1. W(CO)4* on W(110): rev-vdW-DF2 (remark: a ligand is bound by another atom than usual) longest W-O bond length in the adsorbate 2.25 Å